Computed values

When Zn3Na (#221) is calculated with PET-OMAD-S (machine-learned potential), the mean atomic volume is 16.8 Å^3/atom.